the reaction Ir(CH2CHCHCH2)Cp(g) + 47/2 H2O2(g) → Ir(s) + 9 CO2(g) + 29 H2O(g) / CCSD(T) with measured sublimation enthalpies / 298 K reaction enthalpy: -79.17 eV
the (11-28) twin boundary in WC-type TaN / RPBE (remark: not checked against measurements) / grain boundary energy per unit area: 2.401 J m-2
amorphous InGaZnO₄ (a-InGaZnO₄), Zn atom (neighbours O at 1.97, 1.99 and 2.00 Å; H at 1.63 Å; nearest metal Zn at 2.71 Å; 1.63 Å from the defect) at an O vacancy holding two H (charge +1; as two H on metals; the missing O was bonded to 1 Ga and 3 Zn; nearest metals Zn at 1.8 Å, Zn at 1.9 Å, Zn at 2.6 Å, Ga at 3.1 Å and In at 3.4 Å) / LAK on r2SCAN geometries (remark: a learned potential made the glass; the structure isn't a minimum in HSE06; this form is never the stable one in HSE06) / s-orbital spin population in the atom's PAW sphere: 0.008 electrons / p component of the local spin magnetization in the PAW sphere: 0.013 electrons / on-site d spin population (PAW sphere): 0.005 electrons
H2O adsorbed on Si-terminated MnP-type RhSi(011) (axes b < a < c) / detailed balance with unit sticking on rev-vdW-DF2 (remark: this method missed its lab check on binding energies) / log10 k_des (s⁻¹) at 200 °C: 9.1 / log10 k_des (s⁻¹) at 300 °C: 10.1 / log10 k_des (s⁻¹) at 400 °C: 10.8
gaseous Fe(CO)3(NH3)⁻, doublet, anion of: amminetricarbonyliron / ωB97X-D3(BJ) / largest angle subtended at Fe by C and N: 114 °
SO₂ adsorbed on OH-terminated amorphous SiO₂ (4.1 OH nm⁻²), intact molecule, surface coverage 0.69 nm^-2 / r2SCAN+rVV10 (remark: one small patch, and a learned potential made the glass; the surface is metastable, as it has a lower form; at best metastable, as a reacted form is lower in r2SCAN+rVV10) / surface distortion energy: 0.08 eV / ΔE_def of the adsorbate: 0.01 eV / adsorbate-surface interaction energy E_int at the adsorbed geometry: -0.69 eV / nonlocal correlation contribution to the adsorption energy (dispersion): -0.19 eV / ZPE change on adsorption: 0.03 eV / ω_max of the adsorbate (harmonic): 1337 cm⁻¹
diamond (C), Na interstitial / r2SCAN with HSE06 band edges (remark: the carriers may be the host's own; a lower state may be missing; the host's gap may be too narrow) / (+/0) thermodynamic transition level above the valence band edge: 3.81 eV / donor ionization energy (+/0): 1.49 eV
bare RuAl (110) substrate, W atom (in C4O4W; bonded to 4 C, and to 2 Ru and Al of the surface) of reacted W(CO)6 (split into C4O4W (on Al and Ru) and 2 × CO (on Ru)), surface coverage 1.00 nm⁻² / r2SCAN on r2SCAN+rVV10 geometries (remark: other products may be lower) / ground-state q_Bader(W): 1.23 e / Bader charge of W with the core hole (hole charge included): 0.79 e / Bader electron gain ΔN of the adsorbate in response to core ionization (overestimates the transferred charge): 1.05
the reaction SiClCH3* → CH3* + SiCl* on Si-terminated NbSi2(10-12) / optB88-vdW//rev-vdW-DF2 (remark: not checked against measurements) / reaction energy with each species adsorbed separately: -0.42 eV
fluorinated β-Ga2O3(010), with 11.6 F per nm², reaction Ga* + 3 F* + 3 Hacac(g) → Ga vacancy + Ga(acac)3(g) + 3 HF(g) at a top Ga atom (originally bonded to 3 F and 2 O), 1.37 nm² cell / HSE06-D3(BJ)//r2SCAN+rVV10 (remark: r2SCAN+rVV10 missed its lab check on which materials etch; the surface is metastable, as it has a lower form) / overall reaction energy, normalized per atom removed: 3.19 eV
gas-phase dissociative ionization e⁻ + Ge(OH)(dmamp) → Ge(OH)⁺ + dmamp + 2 e⁻, dmamp: 1-dimethylamino-2-methyl-2-propoxo / B2GP-PLYP-D3(BJ)//ωB97X-D3(BJ) (remark: not checked against measurements) / thermochemical threshold at 0 K: 11.53 eV
gaseous di-sec-butylamine (HNsBu2), C atom (bonded to 3 H and C; the highest in binding energy of 3 such), molecule in isolation / r2SCAN ΔSCF on r2SCAN+rVV10 geometries / vacuum-referenced C 1s core-level binding energy calibrated against one experimental peak: 290.52 eV / ΔBE(C 1s) vs. gas-phase CH₄ (reference C bonded to 4 H): -0.32 eV / initial-state component of the C 1s binding energy shift with respect to C coordinated by 4 H atoms in gaseous CH₄: 0.34 eV / screening contribution to the C 1s binding energy shift with respect to C bound to 4 H atoms in gaseous CH₄: -0.66 eV
zinc-blende-type AlN alloyed with Zn and Si at cation fractions of 4.17% and 4.17%, respectively, zero external stress, random alloy modelled by one Al₄₄Zn₂Si₂N₄₈ SQS / HSE06 on r2SCAN+rVV10 geometries (remark: this method missed its lab check) / calculated band gap Eg (counting any defect levels): 3.3 eV
Co(EtCp) adsorbed on Si-terminated CoSi2(111) precovered with 16.1 Si per nm², lateral cell area: 1.49 nm² / RPBE//rev-vdW-DF2 (remark: the same calculation in rev-vdW-DF2 missed its lab check on clean surfaces; the clean surface's cell may differ in width) / change in E_ads with respect to the pristine surface (positive = less strongly bound): 0.39 eV
H₂S on GaN(0001) terminated by a 3:1 mix of OH and H₂O on the top Ga atoms, intact molecule, surface coverage 0.95 nm^-2 / RPA@PBEsol//r2SCAN+rVV10 (remark: not checked against measurements; the slab has an unscreened polarization field; the surface is metastable, as it has a lower form) / E_slab+ads − E_slab − E_ads,free: -0.20 eV
Lu₃Ni₈Al (P6₃/mmc, No. 194), after r2SCAN structural relaxation / r2SCAN + SOC + Boltzmann transport with a constant mean free path (remark: not checked against measurements) / three-axis average of the transverse orbital MR at a field-mean free path product of 100 T nm: 4.8 % / three-axis average of the transverse orbital MR at a field-mean free path product of 1000 T nm: 88 % / longitudinal orbital magnetoresistance Δρ/ρ at Bℓ = 100 T nm, averaged over three axes: 2.1 % / longitudinal orbital magnetoresistance Δρ/ρ at Bℓ = 1000 T nm, averaged over three axes: 25 %
a parallel bilayer of H-MoTe2 sliding from AbA BcB to AbA CaC stacking, at +2% biaxial strain, sites lettered from the bottom, anions in capitals / DFT-LDA (remark: not checked against measurements) / energy per unit length of a shear soliton (FK model): 1.027 eV/nm / tensile domain wall energy γDW from the Frenkel-Kontorova model: 1.650 eV/nm / FK-model width of a tensile domain boundary: 4.38 nm
missing O atom with Se added, near the boundary of amorphous Al₂O₃ on amorphous InGaZnO₄, distance from interface 1 into the amorphous Al₂O₃: 0.6 Å / HSE06 hybrid DFT (remark: one site in one model; includes a wider rearrangement of the stack; this method missed its lab check) / (+2/0) charge transition level above the VBM of amorphous InGaZnO₄: 2.26 eV
gas-phase dissociation SiMe3(StBu)⁺ → SiMe3⁺ + StBu / ωB97M-V//ωB97X-D3(BJ) (remark: not checked against measurements) / dissociation energy (T = 0 K): 1.85 eV
W (Im3̄m, No. 229), isolated 3.01 nm thick (100) slab, number of atomic layers N = 19 / r2SCAN meta-GGA (remark: not checked against measurements) / formation energy per atom relative to the parent bulk crystal at 0 K: 0.291 eV atom⁻¹ / excess energy normalized by the nominal surface area at 0 K: 4.40 J m-2
gaseous In(SiH3), name: (silyl)indium / ωB97M-V//ωB97X-D3(BJ) / Si 3p contribution to the orbital from which the electron is removed in vertical ionisation: 32 % / In 5p contribution to the orbital from which the electron is removed in vertical ionisation: 30 % / In 5s contribution to the orbital from which the electron is removed in vertical ionisation: 20 % / H 1s contribution to the orbital from which the electron is removed in vertical ionisation: 7 % / Si 3s contribution to the orbital from which the electron is removed in vertical ionisation: 4 % / ionized-orbital character not attributable to occupied free-atom shells (vertical ionization): 6 %
Al(111) (clean surface), C atom (bonded to 3 H and C) of intact adsorbed EtSH, surface coverage 0.91 nm⁻² / RPBE ΔSCF on r2SCAN+rVV10 geometries (remark: its lab check passed, but had no case like this; the hole is probably overscreened in this small cell) / C 1s binding energy (referenced to the Fermi level, calibrated to one measured line): 285.72 eV
layered hexagonal (held flat) AlN with In on 4.17% of the cation sites, stress-free, one quasi-random Al46In2N48 cell / r2SCAN meta-GGA (remark: not checked against measurements) / lattice constant a: 3.309 Å / c-axis lattice constant: 4.191 Å
process NS(g) + e⁻ → N(g) + S⁺(g) + 2e⁻ / CCSD(T)//ωB97X-D3(BJ) (remark: not checked against measurements) / thermochemical threshold at 0 K: 14.96 eV